DFT results

orthorhombic Y2Ru2Al [No. 64] / r2SCAN meta-GGA / reflectance (450 nm) 53 % / reflectance (550 nm) 50 % / reflectance (633 nm) 54 % / reflectance (650 nm) 55 %
cubic Sr4BiTe3 [No. 221] / r2SCAN+rVV10 / mean Bader basin volume (Sr) 20.9 Å³ / mean Bader basin volume (Bi) 55.7 Å³ / mean Bader basin volume (Te) 53.5 Å³